- H (hydrogen) (P6₃/mmc, no. 194): diffusion Monte Carlo on cohesion (with LDA's fixed nodes, against r²SCAN+rVV10) cohesive energy correction ΔE_coh from diffusion quantum Monte Carlo 0.04 eV atom⁻¹